rhombohedral CrMoC₂ (chromium molybdenum carbide) in R-3m, rhombohedral
functional: DFT (PBE)
density of electronic states g(E) within roughly 0.2 eV on either side of the Fermi level: 0.521 states/eV per atom
⟨vF⟩: 3.765 10⁵ m/s
spin polarization near the Fermi level: 28.36 %
maximum local spin moment: 1.643 Bohr magnetons

C16 Zr₂Ni in I4/mcm, tetragonal
functional: r2SCAN+rVV10
density of electronic states g(E) within roughly 0.2 eV on either side of the Fermi level: 0.942 states/eV per atom

trigonal Nb₃CP₂ in P-3m1, trigonal
functional: DFT (PBEsol)
density of electronic states g(E) within roughly 0.2 eV on either side of the Fermi level: 0.522 states/eV per atom

CaF2-type cobalt disilicide, (001)-plane biaxial strain: +1.6%, cell clamped out of plane
functional: DFT (PBEsol)
density of electronic states g(E) within roughly 0.2 eV on either side of the Fermi level: 0.354 states/eV per atom
⟨vF⟩: 7.310 10⁵ m/s
total energy per atom referenced to zero strain: 8.007 meV atom⁻¹
average in-plane stress (tensile positive): 6.260 GPa